DFT results

transition-state theory on rev-vdW-DF2//r2SCAN+rVV10 run on chlorinated m-HfO2(-111) (2.3 terminal Cl/nm², 6.9 bridging Cl/nm²), RuO4 adsorbed, cell footprint 1.31 nm², gas pressure set to 10 Pa (remark: not checked against measurements; includes the strain of a crowded layer) finished: log10 θ_mol,eq (fractional, non-reactive) at 250 °C = -9.2